- Mo((CH3)3CN)2(N(CH3)2)2 adsorbed on Mo(110) precovered with 9.1 O per nm², simulation cell of 1.75 nm² in the surface plane: rev-vdW-DF2 (remark: the layer rearranges into a higher form than its reference, and a lower one may exist) shortest bond from adsorbate Mo to surface Mo 2.67 Å, shortest bond from adsorbate N to surface Mo 1.98 Å, shortest bond from adsorbate C to surface Mo 2.62 Å, longest C-C bond length within the adsorbate 1.55 Å, longest Mo-N bond length within the adsorbate 2.18 Å, longest C-N bond length within the adsorbate 1.51 Å